DFT results

Calculations on CoCuMn2Sb2 (No. 160) with PET-OMat-S (machine-learned potential) yield a formation energy of -0.04 eV per atom. Calculations on BiHf2KO6 (No. 38) ((100) in-plane biaxial strain of +1.5%) with DFT (PBEsol) yield a mean atomic volume of 14.2 Å³/atom.